First-principles data

compound & space group & system & method & remark & result \\
\hline
w-aluminum nitride & - & Ge–H complex (Ge$_\text{Al}$–H$_\text{i}$), charge +1, spin 1/2, about Cs symmetry, nucleus: H with 3 Al at 1.93 to 1.99 Å and 3 N at 2.10 to 2.16 Å, part of the defect and with the most spin & r2SCAN on HSE06 geometries & this charge is never the stable one & isotropic hyperfine constant a of the ¹H nucleus 1177 MHz; electron–nuclear dipolar coupling A$_{dip}$ of ¹H (A∥ = A$_{iso}$ + 2A_dip) -0.82 MHz; integrated spin magnetization in the atom's Voronoi volume 0.529 electrons \\
θ-alumina & C2/m & vacancy–H complex (Va$_\text{O}$–H$_\text{i}$), charge 0, spin 1/2, on the O site with 3 Al at a mean 1.79 Å, about Cs symmetry, nucleus: H with 3 Al at 1.72 to 1.93 Å, part of the defect, 1.91 Å from the atom with the most spin & r2SCAN on HSE06 geometries & this charge is never the stable one & isotropic hyperfine constant a of the ¹H nucleus 144 MHz; electron–nuclear dipolar coupling A$_{dip}$ of ¹H (A∥ = A$_{iso}$ + 2A_dip) 19.1 MHz; integrated spin magnetization in the atom's Voronoi volume 0.189 electrons \\
zinc-blende InP & F-43m & O on P's site next to interstitial H, charge +1, spin 1/2, about C3v symmetry, nucleus: H with 1 O at 0.99 Å, part of the defect and with the most spin & hybrid DFT (HSE06) & this charge is never the stable one & isotropic hyperfine constant a of the ¹H nucleus -17.4 MHz; electron–nuclear dipolar coupling A$_{dip}$ of ¹H (A∥ = A$_{iso}$ + 2A_dip) 18.3 MHz; integrated spin magnetization in the atom's Voronoi volume 0.255 electrons; PAW-sphere s spin population of the atom -0.003 electrons; local p-channel spin population (PAW-sphere projection) 0.013 electrons \\
3C-gallium phosphide & - & vacancy–H complex (Va$_\text{P}$–H$_\text{i}$), charge +1, spin 1/2, about Cs symmetry, nucleus: H with 1 Ga at 1.60 Å, part of the defect, 2.79 Å from the atom with the most spin & r2SCAN on HSE06 geometries & this charge is never the stable one & isotropic hyperfine constant a of the ¹H nucleus 46.8 MHz; electron–nuclear dipolar coupling A$_{dip}$ of ¹H (A∥ = A$_{iso}$ + 2A_dip) 5.70 MHz; integrated spin magnetization in the atom's Voronoi volume 0.107 electrons \\